According to r2SCAN+rVV10, Pm-3m RuAl(110)/P6_3/mmc Cd(0001) has a work of separation of 2.24 J/m², a shortest distance across of 2.69 Å and a contact potential of 0.97 eV. According to r2SCAN+rVV10, Pm-3m LaZn(100)/Cmcm La3TaO7(001) (remark: this method failed a lab check: work of separation) has a work of separation of 1.69 J/m². At the r2SCAN+rVV10 level, Pm-3m LaZn(110)/P-6m2 MoP(10-11) shows a work of separation of 3.01 J/m², a shortest distance across of 2.52 Å and a contact potential of -1.22 eV. According to r2SCAN+rVV10, Cr(110) on top of LaPO4(010) (remark: this method failed a lab check: a work of adhesion's change between two substrates) has a work of separation of 0.91 J/m², a work of adhesion (at most twice the metal's surface energy) of 0.91 J/m² and a contact angle of 135 degrees. According to r2SCAN+rVV10, Fd-3m PrPt2(110) on F-43m SiGe(110) (remark: this method failed a lab check: work of separation) has a work of separation of 2.87 J/m². At the r2SCAN+rVV10 level, P6_3/mmc NiSb(10-10)/Pnma NdRhO3(100) (remark: this method failed a lab check: work of separation) shows a work of separation of 1.64 J/m². At the r2SCAN+rVV10 level, C2/m CuAl(001)/Fm-3m Pt(100) shows a work of separation of 5.71 J/m², a shortest distance across of 2.45 Å and a contact potential of -1.88 eV. According to r2SCAN+rVV10, Cd(0001) on top of TiC(001) has a work of separation of 1.14 J/m², a work of adhesion (at most twice the metal's surface energy) of 0.92 J/m², a contact angle of 0 degrees and a spacing of 2.66 Å. According to r2SCAN+rVV10, R-3c Zr3O(0001)/P-3m1 Ba5Nb4O15(0001) (remark: this method failed a lab check: work of separation) has a work of separation of 1.95 J/m². According to r2SCAN+rVV10, Pbcn CaB2O4(001) on Fm-3m SrCl2(110) has a work of separation of 0.46 J/m², a shortest distance across of 2.47 Å and an interface dipole of 0.12 eV. At the r2SCAN+rVV10 level, P6_3/mmc Ti3Al(10-10)/P2_1/c ZrO2(110) (remark: this method failed a lab check: work of separation) shows a work of separation of 2.44 J/m². According to r2SCAN+rVV10, Fd-3m MgAl2O4(111) on Cm AlGa3N4(010) [wurtzite (11-20)] has a work of separation of 2.21 J/m², a shortest distance across of 1.87 Å and an interface dipole of -2.73 eV. According to r2SCAN+rVV10, Pa-3 CuS2(110)/P6/mmm LaCu2(10-11) has a work of separation of 3.82 J/m², a shortest distance across of 2.21 Å and a contact potential of 2.24 eV. According to r2SCAN+rVV10, Fm-3m TaC(100)/P6/mmm VB2(10-11) has a work of separation of 2.02 J/m², a shortest distance across of 1.61 Å and a contact potential of -1.16 eV. According to r2SCAN+rVV10, P-6m2 WN(10-10)/P4/nmm BaZrN2(001) (remark: this method failed a lab check: work of separation) has a work of separation of 0.95 J/m². According to r2SCAN+rVV10, R-3c AlF3(01-12)/Pnma GeSe(100) has a work of separation of 0.20 J/m², a shortest distance across of 2.83 Å and an interface dipole of -0.10 eV.